First-principles data

isolated Cu adatom on Cu(100) with 0.25 ML of Co substituted into the surface layer
functional: transition-state theory on r²SCAN+rVV10 with PBEsol's prefactor
remark: not checked against measurements; the added element's arrangement is assumed
rate per path of hopping in the easiest direction (25 °C): 190 s⁻¹
rate per path of hopping in the easiest direction (100 °C): 22000 s⁻¹
rate per path of hopping in the easiest direction (250 °C): 5.1e+06 s⁻¹
rate per path of hopping in the easiest direction (400 °C): 1e+08 s⁻¹